Simulation summary

LuTe (P63/mmc), (10-10) surface, 10.4 Å film
functional: PBE
remark: doubtful: it includes the strain energy of another functional's geometry
surface formation energy: 0.56 J/m²

monoclinic F2HNa3 (C2/m), (001) surface, 12.7 Å slab
functional: PET-MAD-S 1.6 (machine-learned potential)
surface formation energy: 0.49 J/m²

beta-silicon nitride (P63/m), (0001) surface, 5.8 Å slab
functional: LDA
remark: doubtful: it includes the strain energy of another functional's geometry
surface formation energy: 2.98 J/m²
measured: Si3N4 (phase not stated): mean surface energy 1.8 J/m² (clean powder)

FeSi-type RhSn, (001) surface, 10.3 Å slab
functional: PBEsol
surface formation energy: 1.22 J/m²

cubic AgLiTe (F-43m), (110) surface, 11.5 Å slab
functional: PBEsol
surface formation energy: 0.30 J/m²

WC (Cmcm), (001) surface, 8.9 Å film
functional: PET-OMAD-S (machine-learned potential)
surface formation energy: 3.33 J/m²
measured: WC (P-6m2): mean surface energy 2.8 J/m²

hexagonal Hf3Sc (P63/mmc), (0001) surface, 7.6 Å slab
functional: PW91
remark: doubtful: it includes the strain energy of another functional's geometry
surface formation energy: 1.70 J/m²

trigonal AlGaInSb3 (P3m1), (11-20) surface, 8.9 Å slab
functional: PBEsol
surface formation energy: 0.49 J/m²

monoclinic B8FeMn (P2/m), (110) surface, 5.0 Å slab
functional: PBE
surface formation energy: 1.75 J/m²

cubic thallium(I) iodide, (110) surface, 14.9 Å slab
functional: r2SCAN
surface formation energy: 0.14 J/m²

rhombohedral CoNi (R-3m), (10-10) surface, 5.6 Å slab
functional: PBEsol
surface formation energy: 2.80 J/m²

TiMoSi2 (Pmn21), (100) surface, 5.9 Å film
functional: PET-MAD-S 1.6 (machine-learned potential)
surface formation energy: 1.94 J/m²

cubic tantalum carbide (TaC) (F-43m), (110) surface, 10.1 Å slab
functional: PW91
remark: doubtful: it includes the strain energy of another functional's geometry
surface formation energy: 2.26 J/m²
measured: TaC (phase not stated): mean surface energy 1.29 J/m² (1373 K)

monoclinic Al2CdSb4Sn (Cm), (010) surface, 11.2 Å slab
functional: PBEsol
surface formation energy: 0.51 J/m²

wurtzite aluminum phosphide (P63mc), (11-20) surface, 7.7 Å slab
functional: PBE+D3
remark: doubtful: it includes the strain energy of another functional's geometry
surface formation energy: 1.01 J/m²

orthorhombic Cu2Ni (Immm), (100) surface, 6.2 Å slab
functional: MEAM (force field)
surface formation energy: 1.56 J/m²

face-centered cubic tin, (111) surface, 13.9 Å slab
functional: WC
remark: doubtful: it includes the strain energy of another functional's geometry
surface formation energy: 0.37 J/m²
measured: Sn (phase not stated): mean surface energy 0.685 J/m² (at high temperature, zero creep)

orthorhombic Al2GaPtRu2 (Cmmm), (100) surface, 8.5 Å slab
functional: PBEsol
remark: doubtful: it includes the strain energy of another functional's geometry
surface formation energy: 2.26 J/m²

TaNbCN (R3m), (11-20) surface, 9.4 Å film
functional: PBEsol
surface formation energy: 2.98 J/m²

tetragonal As2LaRu2 (I4/mmm), (100) surface, 6.3 Å slab
functional: r2SCAN
surface formation energy: 1.61 J/m²

hexagonal tungsten mononitride (P-6m2), (11-20) surface, 10.0 Å slab
functional: PBE
surface formation energy: 1.67 J/m²

AlN (F-43m), (110) surface, 7.8 Å film
functional: PBE
surface formation energy: 2.22 J/m²

monoclinic Pd2Pt3 (C2/m), (100) surface, 4.0 Å slab
functional: PBEsol
surface formation energy: 1.89 J/m²

layered perovskite potassium tetrafluoromanganate(II), (001) surface, 19.7 Å slab
functional: MACE-MPA-0+D3(BJ) (machine-learned potential)
surface formation energy: 0.27 J/m²